## HfTiZr2O8 (#111)
MACE-MPA-0 (machine-learned potential) results
remark: doubtful: the cell and its end members may not have kept one structure
E_mix (ref. HfZrO4 and TiZrO4, both Pban): -10.89 meV atom⁻¹